Calculated properties

At the LAK level, HfTiV2O8 (No. 6) shows an electronic DOS in a window of about ±0.4 eV centered on the Fermi energy of 0.106 states/eV per atom, a spin polarisation in the vicinity of the Fermi level of 99.68 % and a maximum atom-resolved spin moment of 1.063 Bohr magnetons.